Calculations on a C atom (in C2H5; bonded to 3 H and C; one of 2 alike) of the adsorbed product of the step ZnEt* → Zn* + Et* (earlier: ZnEt2 dissociates at its bond to Et) on bare Ru(0001) surface (coverage 0.99 per nm²) with r2SCAN ΔSCF on r2SCAN+rVV10 geometries (remark: not checked against measurements; the product may have lower forms) yield a core-level C 1s binding-energy shift (relative to C bonded to 3 H and C in gaseous ZnEt2, after adding the adsorbate-free surface's work function) of -0.67 eV, an initial-state part of the C 1s shift (relative to C bonded to 3 H and C in gaseous ZnEt2, after adding the adsorbate-free surface's work function) of 1.68 eV and a final-state (screening) part of the C 1s shift (relative to C bonded to 3 H and C in gaseous ZnEt2, after adding the adsorbate-free surface's work function) of -2.35 eV. With DFT-r2SCAN, we obtain for Si at the Σ3 (111)[1-10] symmetric tilt grain boundary in fcc Ir (one solute atom per 0.77 nm²) (remark: only its sign was checked against measurements) a Rice-Wang change in the work of separation per solute atom (negative if embrittling) (solute left where the cleavage finds it) of -0.60 eV and a change in the work of separation per area (solute left where the cleavage finds it) of -0.13 J/m². With r2SCAN+rVV10//rev-vdW-DF2, we obtain for the decomposition of adsorbed CHC to adsorbed CH and adsorbed atomic carbon over the Ni-terminated (100) surface of δ-Ni$_{2}$Si (lattice constants b < a < c) (remark: not checked against measurements) a reaction energy (each species adsorbed separately) of 0.68 eV. Calculations on the electron-induced loss of a singly charged hydrogen cation from gas-phase FeH(CO) leaving neutral Fe(CO) and 2 free electrons with PBE0-D3(BJ)//ωB97X-D3(BJ) (remark: not checked against measurements; a ground state's spin is unsure) yield a thermochemical threshold energy at 0 K of 16.69 eV. With r2SCAN + transition-state theory with a kT/h prefactor, we obtain for O vacancy in the vicinity of the a-In$_{3}$GaZn$_{2}$O$_{8}$/a-Al$_{2}$O$_{3}$ interface (1.3 Å into the amorphous In3GaZn2O8 from interface 1, total charge +2, reaction: H in the O vacancy + H on a nearby anion → the vacancy + H2) (remark: one path at one site in one model; not checked against measurements) a log10 of the zero-point-corrected forward rate per second (at 125 °C) of -0.5, a log10 of the zero-point-corrected forward rate per second (at 400 °C) of 5.2, a log10 of the zero-point-corrected reverse rate per second (at 125 °C) of 3.1 and a log10 of the zero-point-corrected reverse rate per second (at 400 °C) of 7.4. Calculations on CH3O adsorbed on Al/Sc-terminated Al3Sc(111) with rev-vdW-DF2 yield a net Bader charge on the adsorbate of -0.96 e, a work function change on adsorption (one adsorbate per 1.16 nm²) of -0.46 eV and a highest harmonic wavenumber of the adsorbate of 3011 cm-1. Calculations on the reaction O-Hf(MeCp)2(OMe)* + H2S → O-Hf(MeCp)2(SH)* + MeOH (co-reactant's ligand exchange; following O-H* + Hf(MeCp)2Me(OMe) → O-Hf(MeCp)2(OMe)* + CH4; the grafted Hf is bonded to one O of the surface) on OH-terminated α-cristobalite SiO$_{2}$(101), 4.9 single SiOH/nm² (1.63 nm² cell) with transition-state theory on RPBE//r2SCAN+rVV10 (remark: r2SCAN+rVV10 missed its lab check on barriers; a higher saddle may lie on the way) yield a log10 of the rate of crossing the barrier in s⁻¹ (from the gas at 1 Torr, per free site, 100 °C) of -14.0, a log10 of the rate of crossing the barrier in s⁻¹ (from the gas at 1 Torr, per free site, 200 °C) of -10.5, a log10 of the rate of crossing the barrier in s⁻¹ (from the gas at 1 Torr, per free site, 300 °C) of -8.3 and a log10 of the rate of crossing the barrier in s⁻¹ (from the gas at 1 Torr, per free site, 400 °C) of -6.7. With transition-state theory on ωB97M-V//r2SCAN+rVV10, we obtain for the reaction [C5H7O2]* + TiCl4 → Cl* + [C5H7O2]TiCl3 at a full inhibitor layer of acetylacetone (enol) (bound by Hacac + NH2* → C5H7O2* + NH3; 3.4 per nm²) on amorphous Si3N4 with 4.3 NH2 and 4.3 NH per nm² (1.16 nm² cell, gas at 10 Pa) (remark: not checked against measurements; a higher saddle may lie on the way; its edge-sharing tetrahedra may be unusually reactive; one patch of a glass that a learned potential made; the slab has a lower form; with estimated vibrations) a log10 of the net rate per site in s⁻¹, ignoring competing reactions (150 °C) of -28.8, a log10 of the net rate per site in s⁻¹, ignoring competing reactions (250 °C) of -23.3 and a log10 of the net rate per site in s⁻¹, ignoring competing reactions (350 °C) of -19.6. With HSE06 on r2SCAN geometries, we obtain for an O atom (bonded to 1 In and 3 Zn at 1.89 to 2.17 Å) (the lower in coupling of 2 such) in a-InGaZnO$_{4}$ (cooling rate 270 K/ps) (defect-free, quenched sample 8) (remark: such values missed their lab check; a learned potential made the glass) a quadrupole coupling C_Q of ¹⁷O of 2.67 MHz. Calculations on a vacuum-separated HfO$_{2}$ (001) slab containing 4 cation layers and constructed from the monoclinic structure (space group P21/c) (bare) with r2SCAN+rVV10 (remark: not checked against measurements) yield a spacing between cation layers 1 and 2 (counted from the surface, mean of both faces) of 2.640 Å and a spacing between cation layers 2 and 3 (counted from the surface, mean of both faces) of 2.643 Å. With TASK, we obtain for interstitial oxygen near the interface between amorphous Al$_{2}$O$_{3}$ and the underlying amorphous InGa$_{3}$Zn$_{2}$O$_{8}$ (6.4 Å into the amorphous InGa3Zn2O8 from interface 2, bonded to 1 O at charge +2, bonded to 1 Ga + 2 In + 1 Zn at charge -2) (remark: one site in one model; a metastable level in HSE06; the glass itself may hold the carrier; the defect moves or rebonds away from this site; the same calculation in HSE06 missed its lab check) a transition level above valence band of amorphous InGa3Zn2O8 (0/-1) of 0.81 eV and a transition level above valence band of amorphous InGa3Zn2O8 (-1/-2) of 0.26 eV. Calculations on gaseous Hacnac (name: 4-methylamino-3-penten-2-one) with ωB97X-D3(BJ) yield a zero-point energy of 4.482 eV. Calculations on adsorbed BF$_{3}$ on clean TiN(100) (coverage 0.86 per nm², intact) with vdW-DF2 (remark: the same calculation in r2SCAN+rVV10 missed its lab check) yield an adsorption energy (negative if bound) of -1.44 eV. With r2SCAN on HSE06 geometries, we obtain for Ca on In's site in bixbyite In2O3 [Ia-3] (charge 0, spin 1/2, on the In site with 6 O at a mean 2.18 Å, about C1 symmetry, nucleus: In with 5 O at 2.08 to 2.21 Å, 2.53 Å from the atom with the most spin) (remark: a lower, rearranged state exists; the isotropic part lacks core polarization) an isotropic ¹¹⁵In hyperfine coupling a of -208 MHz and an axial ¹¹⁵In hyperfine coupling b (A∥ = a + 2b) of -2.50 MHz. Calculations on an O atom (neighbours Ga at 1.90 Å (which has 3 O), Zn at 1.96 Å (3 O), Zn at 2.02 Å (4 O), In at 2.31 Å (6 O); 2.3 Å from the defect) at an O vacancy holding one H (charge 0; as H on metal; the missing O was bonded to 2 In, 1 Ga and 1 Zn; nearest metals In at 1.9 Å, Zn at 2.0 Å, Ga at 2.6 Å, In at 2.6 Å and Zn at 3.0 Å) in amorphous 1:3:6 indium-gallium-zinc oxide with HSE06 on r2SCAN geometries (remark: not checked against measurements; a learned potential made the glass; this form is never the stable one in HSE06) yield an isotropic ¹⁷O hyperfine coupling of -60.0 MHz, a principal ¹⁷O hyperfine value (smallest in size) of -48.2 MHz, a principal ¹⁷O hyperfine value (middle in size) of -48.4 MHz and a principal ¹⁷O hyperfine value (largest in size) of -83.3 MHz. With ωB97M-V//ωB97X-D3(BJ), we obtain for the gas-phase dissociation HfS⁺ → Hf⁺ + S (remark: not checked against measurements; includes a large, rough spin-orbit shift; spin-contaminated; an atom's spin-orbit lowering may be too small) a dissociation energy at 0 K of 4.61 eV. Calculations on SiMeCl3 adsorbed on bare Si(100), with buckled dimers (p(2×2)) (coverage 0.85 per nm², reacted: split into SiCH3Cl2 (on Si) and Cl (on Si), 1 Si-Cl bond opened) with ωB97M-V//r2SCAN+rVV10 (remark: the same calculation in r2SCAN+rVV10 missed its lab check; other products may be lower) yield a reactive adsorption energy from the gas (negative if exothermic) of -2.66 eV. Calculations on the etch step (*Ge)2(*GeH)GeH + H2O(g) + H2O(g) → (*Ge)2(*GeH)Ge(OH) + H2(g) + H2O(g) (H2O replacing H, with a second H2O as the proton's relay) on H-Ge(100) surface (2×1, 1 H on each dimer atom) (1.28 nm² cell) with r2SCAN+rVV10 yield a lower bound on the transition state's imaginary frequency of 1139 cm-1. Calculations on the GeF$_{3}$-H + CH3CO3H reaction (Ge–H oxidation, aqueous) (3 further explicit waters, etchant at 1 mol/L, multistep oxidation) with LC-ωPBE-D3(BJ)/SMD//B3LYP-D4 (remark: this method missed its lab check; ωB97M-V's barriers for Ge and SiGe are far above those from measured etch rates) yield a Gibbs energy barrier at 25 °C (largest rise from the reactants or any minimum reached first) of 130.0 kJ/mol and a log10 of the Eyring rate per bond in s⁻¹ (25 °C, 1 mol/L of etchant) of -10.0. With ωB97X-D3(BJ), we obtain for gaseous GaMe(dmae) (name: (2-dimethylaminoethoxo)(methyl)gallium) a Ga-C distance (center to ligand) of 2.001 Å, a Ga-O distance of 1.864 Å, a Ga-N distance of 2.187 Å, a C-Ga-N angle of 105 degrees, a C-Ga-O angle of 112 degrees and a N-Ga-O angle of 86 degrees. Calculations on one sodium atom on an unsupported 1T-phase HfS$_{2}$ monolayer with one sulfur vacancy on the upper side (where it lands from above) with r2SCAN+rVV10 yield a Bader charge of Na of 0.87 e, a shortest Na-S distance of 2.96 Å and a shortest Na-Hf distance of 3.48 Å. Calculations on wurtzite ZnO with substitutional Na on 4.17% of cations, charge-compensated by O vacancies on 2.08% of the O sublattice (stress-free, one quasi-random Zn46Na2O47 cell, single domain) with r2SCAN+rVV10 (remark: not checked against measurements) yield a piezoelectric constant e33 of 1.31 C/m², a piezoelectric constant e31 of -0.65 C/m², a piezoelectric constant e15 of -0.50 C/m² and a piezoelectric constant e31,f of a clamped film of -1.37 C/m². With ωB97M-V/SMD//B3LYP-D4, we obtain for the aqueous cleavage of the Si-N bond of Si(SiH3)(NH2)2-NHSiH3 (a cluster model of silicon-rich nitride) by HF2⁻ (3 further explicit waters, etchant at 1 mol/L, associative path) (remark: this method missed its lab check) a Gibbs energy of the reactant complex relative to the separated reactants (25 °C) of 30.0 kJ/mol, a Gibbs energy of the first transition state relative to the separated reactants (Si-F forms, 25 °C) of 31.9 kJ/mol, a Gibbs energy of the first intermediate relative to the separated reactants (adduct, 25 °C) of -34.0 kJ/mol, a Gibbs energy of the second transition state relative to the separated reactants (Si-F forms, 25 °C) of 23.8 kJ/mol, a Gibbs energy of the second intermediate relative to the separated reactants (adduct, 25 °C) of -1.9 kJ/mol and a Gibbs energy of the third transition state relative to the separated reactants (H transfer, 25 °C) of 24.1 kJ/mol. Calculations on Pb$_{3}$Sr [No. 221] (r2SCAN structure) with DFT-HSE06 (remark: the lattice has imaginary phonons at 295 K in one or more functionals) yield a ballistic conductance per area (across the (001) plane) of 0.293 ×10¹⁵ S/m², a ballistic conductance per area (across the (110) plane) of 0.305 ×10¹⁵ S/m² and a ballistic conductance per area (across the (111) plane) of 0.302 ×10¹⁵ S/m². Calculations on W(110) with adsorbed SiH$_{3}$F with RPBE//rev-vdW-DF2 (remark: the same calculation in rev-vdW-DF2 missed its lab check on binding energies) yield a harmonic free energy of adsorption at 10 Pa (200 °C) of -0.93 eV, a harmonic free energy of adsorption at 10 Pa (300 °C) of -0.68 eV and a harmonic free energy of adsorption at 10 Pa (400 °C) of -0.42 eV. With r2SCAN+rVV10, we obtain for monoclinic (P21/c) Hf0.5Zr0.5O2 with Lu on 6.25% of the cation sites and compensating vacancies on 1.56% of the O sites (clamped to the polar phase's (001) plane at -2% biaxial strain, in its own lowest orientation, one quasi-random Hf15Zr15Lu2O63 cell) a mean Bader charge of Lu of 2.19 e, a mean Bader charge of Hf of 2.71 e, a mean Bader charge of Zr of 2.67 e and a mean Bader charge of O of -1.35 e. Calculations on the aqueous cleavage of the In-O bond of In(OH)F(H2O)-OIn(OH)2(H2O) (a cluster model of In2O3) by water (3 further explicit waters, in pure water, hydrolysis) with ωB97M-V/SMD//B3LYP-D4 (remark: this method missed its lab check; the metal has fewer neighbors than in many solids, so may react far more easily than its film; the metal may hold too few waters; ωB97M-V's barriers on metals are below measured ones; forms with a further bridge, which can be much lower, were left out) yield a Gibbs energy barrier at 25 °C (largest rise from the reactants or any minimum reached first) of 46.3 kJ/mol and a log10 of the Eyring rate per bond in s⁻¹ (25 °C, in pure water) of 4.7. Calculations on h-BN-like bulk AlN (layers kept flat) with 2.08% cation-site Zn and 2.08% anion-site O substitution (stress-free, one quasi-random Al47ZnN47O cell) with HSE06 on r2SCAN+rVV10 geometries (remark: not checked against measurements) yield an energy relative to the wurtzite phase of 217.9 meV per formula unit. With r2SCAN+rVV10, we obtain for polar orthorhombic (Pca21) ZrO2 with Sr on 3.12% of the cation sites and compensating vacancies on 1.56% of the O sites ((111) film at 0% biaxial strain, one quasi-random Zr31SrO63 cell, uniform polarization reversal with the polar and spacer layers swapping roles) (remark: this method missed its lab check; real films switch at far lower fields) an intrinsic coercive field from the path's steepest slope (forward) of 9.0 MV/cm and an intrinsic coercive field from the path's steepest slope (backward) of 7.4 MV/cm. Calculations on Si-site Zr (Zr$_\text{Si}$) in 3C-SiC (neutral, 1e20 defects/cm³) with r2SCAN + T-matrix and Boltzmann transport (remark: this method missed its lab check) yield a mean phonon-defect scattering rate from the mass change alone (2 THz) of 0.40 ns⁻¹, a mean phonon-defect scattering rate from the mass change alone (3 THz) of 2.8 ns⁻¹, a mean phonon-defect scattering rate from the mass change alone (4 THz) of 15 ns⁻¹, a mean phonon-defect scattering rate from the mass change alone (6 THz) of 290 ns⁻¹, a mean phonon-defect scattering rate from the mass change alone (8 THz) of 100 ns⁻¹ and a mean phonon-defect scattering rate from the mass change alone (12 THz) of 55 ns⁻¹. With r2SCAN+rVV10, we obtain for Si substitutional at the Ga site of freestanding single-layer GaS (remark: such values missed their lab check) a transition level above valence band (+1/0) of 2.09 eV, a transition level below conduction band (+1/0) of 0.71 eV, a transition level relative to the vacuum level (+1/0) of -4.40 eV, a transition level above valence band (0/-1) of 2.40 eV, a transition level below conduction band (0/-1) of 0.41 eV and a transition level relative to the vacuum level (0/-1) of -4.10 eV. Calculations on monoclinic (P21/c) HfO2 with Sc on 6.25% of the cation sites and compensating vacancies on 1.56% of the O sites (clamped to the polar phase's (111) plane at 0% biaxial strain, in its own lowest orientation, one quasi-random Hf30Sc2O63 cell) with DFT (LDA) (remark: not checked against measurements; the monoclinic phase is strongly distorted) yield a shortest edge of the pseudocubic cell of 5.010 Å, a middle edge of the pseudocubic cell of 5.118 Å and a longest edge of the pseudocubic cell of 5.318 Å.